We ran r²SCAN ΔSCF on r²SCAN+rVV10 geometries on a surface Ir atom (bonded to 9 Ir, and to Mo of the adsorbate; 0.2 Å above the adsorbate-free surface's top heavy atom) beside intact adsorbed MoF6 on bare Ir(111) slab (coverage 0.98 per nm²) (remark: its lab check passed, but had no case like this; partly dissociated, with a bond stretched by over 18%) and found that its Ir 4f7/2 XPS peak position on a Fermi-referenced binding-energy scale calibrated with one measured line is 60.67 eV, its iridium 4f7/2 core-electron binding energy shift (ΔCEBE) from the same level in the substrate is -0.13 eV, its Ir 4f7/2 CLS in the initial-state approximation, relative to the substrate peak is -0.45 eV and its final-state component of the Ir 4f7/2 CLS (referenced to the substrate line) is 0.32 eV.